Calculated properties

With r²SCAN, we obtain for Zn3Hg2Se2Te3 (Imm2) a mass density of 6.604 g cm⁻³, an average nearest-neighbor distance of 2.580 Å, a unit-cell parameter a of 4.310 Å, a cell length b of 21.76 Å, a unit cell dimension c of 6.102 Å and an average bond length from Zn to its 4 closest atoms of 2.574 Å.
With PBEsol, we obtain for tetragonal Au4FeMnZn2 (P4/mmm) a mass density of 14.11 g cm⁻³, an average nearest-neighbor distance of 2.693 Å, an average bond length from Mn to its 8 closest atoms of 2.714 Å and an average bond length from Fe to its 8 closest atoms of 2.686 Å.
With r²SCAN, we obtain for monoclinic Cd5Hg4S6Te4Zn (Cm) a mass density of 6.179 g cm⁻³, an average nearest-neighbor distance of 2.565 Å, a unit-cell parameter a of 35.42 Å, a cell length b of 4.321 Å, a unit cell dimension c of 7.507 Å and a β (conventional cell) of 93.96 degrees.
With r²SCAN, we obtain for Y8P4Te3Se (Imm2) a mass density of 5.297 g cm⁻³, an average nearest-neighbor distance of 2.862 Å, a unit-cell parameter a of 4.089 Å, a cell length b of 28.09 Å, a unit cell dimension c of 7.080 Å and an average bond length from Te to its 6 closest atoms of 3.128 Å.
With r²SCAN, we obtain for tetragonal Al2NiPt5 (I4/mmm) a mass density of 15.89 g cm⁻³, an average nearest-neighbor distance of 2.704 Å, a unit-cell parameter a of 5.500 Å, a unit cell dimension c of 7.517 Å, an average bond length from Ni to its 12 closest atoms of 2.720 Å and an average bond length from Pt to its 12 closest atoms of 2.720 Å.
Calculations on triclinic AsMg2P7 (P1) with HSE06 yield a mass density of 2.828 g cm⁻³, an average nearest-neighbor distance of 2.274 Å, a unit-cell parameter a of 5.128 Å, a cell length b of 5.193 Å, a unit cell dimension c of 7.588 Å and an average bond length from P to its 2 closest atoms of 2.187 Å.
With r²SCAN, we obtain for tetragonal C2CuGa3La2Os4 (I4mm) a mass density of 11.59 g cm⁻³, an average nearest-neighbor distance of 2.320 Å, a unit-cell parameter a of 5.825 Å, a unit cell dimension c of 11.28 Å, an average bond length from Ga to its 5 closest atoms of 2.566 Å and an average bond length from Cu to its 5 closest atoms of 2.594 Å.
With r²SCAN, we obtain for orthorhombic Au2Cu2In5Sn3 (Fmm2) a mass density of 8.829 g cm⁻³, an average nearest-neighbor distance of 2.775 Å, a unit-cell parameter a of 9.119 Å, a cell length b of 9.150 Å, a unit cell dimension c of 13.08 Å and an average bond length from Au to its 8 closest atoms of 2.854 Å.